DFT results

[r²SCAN+rVV10] La3Sn2Ge3 (Cmcm): ΔEf = -0.81 eV/atom